Computed values

formula  space group  functional  remark  highest Γ-point phonon frequency [cm^-1]
ScGaN2  R-3m  PET-MAD-S 1.6+D3(BJ) (machine-learned potential)  without LO-TO splitting  682